bare Cu(111), HfCl4 adsorbed on a full inhibitor layer of 1,3-dimethylimidazol-2-ylidene (bound by IMe → C5H7N2* + ½ H2; 3.4 per nm²), less one molecule per cell,, 1.48 nm² cell, gas at 10 Pa | transition-state theory on rev-vdW-DF2//r2SCAN+rVV10 (remark: not checked against measurements; with estimated vibrations) | log10 of the equilibrium fractional coverage of the molecular (non-dissociated) precursor state at 250 °C, ignoring its reactions: -6.2
a-InGaZnO4 obtained at a quenching rate of 270 K ps⁻¹, O atom (bonded to 2 In and 2 Ga; 2.62 Å from the defect) at an O vacancy holding one H (charge -1; as H on metal; the missing O was bonded to 2 In and 2 Ga; nearest metals Ga at 1.8 Å, Ga at 2.3 Å, In at 2.5 Å, Zn at 3.4 Å and In at 3.5 Å) | HSE06 on r2SCAN geometries (remark: such values missed their lab check; a learned potential made the glass; the structure isn't a minimum in HSE06; it may ionize in a larger cell; metals trap two of the electrons, and in HSE06 such forms are almost never as stable as charge +1; includes a lasting rearrangement of the glass) | NQCC C_Q for ¹⁷O: 4.18 MHz
P42/nmc-phase HfO2 whose cation sites are 3.12% Ca and whose O sites are 1.56% vacant, the vacancies compensating the dopant, εxx = εyy = -3% referred to the polar phase's (001) plane, this phase's own lowest-energy orientation, one SQS realization, Hf31CaO63 | LDA (remark: the same calculation in r2SCAN+rVV10 missed its lab check) | ΔE relative to the polar Pca2_1 film: 16.5 meV per formula unit
wurtzite AlN with Ga on 16.7% of the cation sites, stress-free, one quasi-random Al40Ga8N48 cell, single domain | HSE06 (remark: not checked against measurements) | elastic stiffness C11: 400 GPa | elastic stiffness C12: 140 GPa | elastic stiffness C13: 106 GPa | elastic stiffness C33: 391 GPa | elastic stiffness C44: 117 GPa
gas-phase reaction Hf(NEtMe)4 + H2S → Hf(NEtMe)3(SH) + HNEtMe | transition-state theory on ωB97M(2)//PBE0-D3(BJ) (remark: not checked against measurements; the barrier from the reactants' complex may be much higher) | base-10 logarithm of the per-molecule reaction rate in s⁻¹ at 200 °C and p(co-reactant) = 100 Pa: 0.9 | base-10 logarithm of the per-molecule reaction rate in s⁻¹ at 300 °C and p(co-reactant) = 100 Pa: 1.0 | base-10 logarithm of the per-molecule reaction rate in s⁻¹ at 400 °C and p(co-reactant) = 100 Pa: 1.1
a-In-Zn-O (cation ratio In:Zn = 2:1), In atom (bonded to 6 O at 2.09 to 2.33 Å), no defects, quench #2 | r2SCAN (remark: such values missed their lab check, which had only other elements; a learned potential made the glass) | ¹¹⁵In quadrupole coupling C_Q (eQV_zz/h): -125 MHz | quadrupolar asymmetry parameter ηQ: 0.59
amorphous In-Ga-Zn oxide (In:Ga:Zn = 4:2:3), In atom (bonded to 5 O; 2.53 Å from the defect) at interstitial H (charge +1; as a hydroxyl; nearest metals Zn at 2.3 Å, Zn at 2.4 Å, Zn at 2.4 Å, In at 2.5 Å and Ga at 3.0 Å) | HSE06 on r2SCAN geometries (remark: such values missed their lab check, which had only other elements; a learned potential made the glass) | ¹¹⁵In quadrupole coupling C_Q (eQV_zz/h): -169 MHz
amorphous In-Ga-Zn oxide (In:Ga:Zn = 1:3:2), Zn atom (neighbours O at 2.01, 2.01, 2.09, 2.10 and 2.21 Å; nearest metal Ga at 2.88 Å; 2.74 Å from the defect) at an O vacancy (charge +2; the missing O was bonded to 2 In and 1 Zn; nearest metals In at 2.2 Å, In at 2.5 Å, Zn at 2.7 Å, Ga at 3.4 Å and Ga at 3.5 Å) | HSE06 ΔSCF on r2SCAN geometries (remark: not checked against measurements; a learned potential made the glass; includes a lasting rearrangement of the glass; without the cell's charged background, about 0.2 eV higher per unit of positive charge) | Zn 2p core-level shift (CLS) from the mean Zn binding energy in the pristine film: 0.33 eV
SiI3 adsorbate on PtSi(011) with Si termination, indexed with axes b < a < c | rev-vdW-DF2 (remark: a pose with a barely broken bond is lower; some starts fell apart, so it may be short-lived) | shortest Si-Si bond length at the adsorbate/surface interface: 2.36 Å | longest iodine-silicon bond length in the adsorbate: 2.49 Å
the reaction Co(CH2CHCH2)* → Co* + CH2CHCH2* on Co(0001) | RPBE//rev-vdW-DF2 (remark: this method puts whole depositions too far uphill) | reaction energy with each species adsorbed separately: -0.05 eV
wurtzite ZnO containing 16.7 at.% magnesium relative to total cations, (0001) film, -3% biaxial strain, Zn40Mg8O48 SQS cell, homogeneous polarization switching via the h-BN-like structure | HSE06 on r2SCAN+rVV10 geometries | calculated VBM–CBM gap (at the transition state): 2.8 eV
Σ5 (001) twist grain boundary in fcc Au | r2SCAN (remark: not checked against measurements) | work of separation (W_sep): 1.80 J/m^2
gaseous IrCp(CO)(N2)⁻, doublet, in loosely held pieces, anion of: carbonyl(cyclopentadienyl)(dinitrogen)iridium | ωB97X-D3(BJ) | Ir Hirshfeld charge: -0.14 e | Hirshfeld Nα − Nβ for the Ir atom: 0.70
molybdenite (moly disulfide) in P63/mmc, No. 194, Y substitutional on Mo | r2SCAN+rVV10 (remark: the spin is unsure) | number of unpaired electrons (q = 0): 1 | number of unpaired electrons (q = -2): 1 | number of unpaired electrons (q = -3): 0.0 | local magnetic moment on the Y atom in charge state 0, within its PAW sphere: 0.06 μ_B | local magnetic moment on the Y atom in charge state -2, within its PAW sphere: 0.06 μ_B
gallium monophosphide in F-43m, No. 216, Sn substituting for P at the (110) antiphase boundary, laterally displaced from the ideal structure, net charge -1 e (e > 0) | HSE06 on r2SCAN geometries (VASP) (remark: not checked against measurements; the reference site may not be converged) | ΔE_seg (site adjacent to the fault plane, nearest position, negative = segregation favored): -0.595 eV
N-doped 180° (010) domain wall (N on the O site) in the polar orthorhombic Pca2_1 phase of HfO2, wall without tetragonal-mode reversal or polar-layer shift, moving with O kept inside its metal tetrahedron, one q = -1 defect per 53 Å² of wall, located at (0.25, 0.75, 0.25) in the non-polar parent cell, 3-fold O site | HSE06 on r2SCAN+rVV10 geometries (remark: not checked against measurements) | DW migration barrier, defect-free, same wall area: 0.254 eV